{"formula": "Mo1 O2 Pb1", "sg": "P3m1", "xc": "HSE03", "calculated bandgap energy [eV]": 0.00}
{"formula": "Ag2Al2STe3", "sg": "P1", "case": "P1 order with 50% unlike pairs", "xc": "r2SCAN", "calculated bandgap energy [eV]": 1.69}
{"formula": "Ag9 Cu1", "sg": "C2/m", "case": "+1% [001] uniaxial strain", "xc": "PBEsol", "calculated bandgap energy [eV]": 0.00}
{"formula": "S11 Se1 Ta4", "sg": "Pm", "xc": "HSE06+D3(BJ)", "calculated bandgap energy [eV]": 0.44}
{"formula": "NaLiTiTeO6", "sg": "R3", "xc": "HSE06", "calculated bandgap energy [eV]": 4.63}
{"formula": "CdHg3S4", "sg": "P-43m", "case": "-1.5% biaxial strain in the (110) plane", "xc": "r2SCANh", "calculated bandgap energy [eV]": 0.71}
{"formula": "B1 Rh4 Sc2 Zn2", "sg": "I4/mmm", "xc": "r2SCAN", "calculated bandgap energy [eV]": 0.00}
{"formula": "PNO2F6", "sg": "C2/m", "case": "-1% biaxial strain in the (001) plane", "xc": "B1WC", "calculated bandgap energy [eV]": 5.43}
{"formula": "Mg2HgZnTe4", "sg": "R3m", "xc": "r2SCANh", "calculated bandgap energy [eV]": 1.62}
{"formula": "Fe1 Hf1 Li1 O6 Sn1", "sg": "R3", "xc": "HSE06", "remark": "not the ground state", "calculated bandgap energy [eV]": 3.62}
{"formula": "Ga5 N3 P2", "sg": "R3m", "xc": "MVS", "calculated bandgap energy [eV]": 0.00}
{"formula": "Cu4 Mg1 Mn1 Zn2", "sg": "P4/mmm", "case": "biaxially strained by -1.5% in the (100) plane", "xc": "r2SCAN", "calculated bandgap energy [eV]": 0.00}